hexagonal MnAs (manganese arsenide) in P6₃/mmc, #194 by DFT-r2SCAN -> incompressibility 78 GPa